Calculated properties

crystal	symmetry	theory	remark	total magnetic moment per atom [μB per atom]
rhombohedral KOsO3	R-3m	DFT-r2SCAN	-	0.00
hexagonal NbTcB	P-62m	DFT-r2SCAN	-	0.00
Fe2Ir	Cmcm	DFT-r2SCAN	-	2.34
monoclinic Ni6Fe3Si3O16	C2	DFT-r2SCAN	-	0.57
triclinic LiOH·4H2O	P1	DFT-r2SCAN	-	0.00
monoclinic Li2CrCl4	C2/c	r2SCAN+U	-	0.00
cubic Ba2RuPo6	Fm-3m	r2SCAN+rVV10	-	0.00
LaBiO2I2	P4mm	HSE06+D3	-	0.00
tetragonal Mn5O4F2	P-4m2	r2SCAN+U	-	0.00
monoclinic BaMnO2	P2_1/c	r2SCAN+U	-	0.00
tetragonal Ba2HfO4	I4/mmm	DFT-r2SCAN	-	0.00
cubic Ba2CrOsO6	Fm-3m	DFT-PBE	-	0.00
cubic V6PdSi	Pm-3	DFT-r2SCAN	-	0.30
Nb8C4Te7	P3m1	DFT-PBE	-	0.00
monoclinic LiV2O5	P2_1/m	r2SCAN+U	-	0.00
rhombohedral KBiHf2O6	R3	r2SCAN+rVV10	-	0.00
hexagonal Ti5Bi3	P6_3/mcm	DFT-PBEsol	the magnetic order is undecided	0.14
SrMo2O7	Pccm	DFT-r2SCAN	-	0.00
ideal β-cristobalite silicon dioxide	-	DFT-r2SCAN	-	0.00
orthorhombic CsHg2AlS4	C222_1	DFT-r2SCAN	-	0.00
orthorhombic dicobalt trisulfide (Co2S3)	Pbcn	DFT-PBE	-	0.00
orthorhombic Nb7B6C3	Cmmm	DFT-PBE	-	0.00
monoclinic NiZn5Ga	C2/m	DFT-r2SCAN	-	0.00
orthorhombic YNiAlSi	Cmc2_1	DFT-r2SCAN	-	0.00
cubic Mn3Co11Si2	Pm-3m	DFT-r2SCAN	-	1.80
cubic Ba2RuH6	Fm-3m	DFT-r2SCAN	-	0.00
monoclinic Na2SnS3	P2_1	DFT-r2SCAN	-	0.00
triclinic RaOs2O6	P-1	DFT-r2SCAN	-	0.00
monoclinic Cs2ZnSiS4	C2	r2SCAN+rVV10	-	0.00
tetragonal NiPoF6	I4/m	r2SCAN+U	-	0.00
orthorhombic tungsten oxide tetrafluoride (WOF4)	Pca2_1	DFT-r2SCAN	-	0.00
hexagonal ThPtAs	P6_3/mmc	DFT-PBE	-	0.00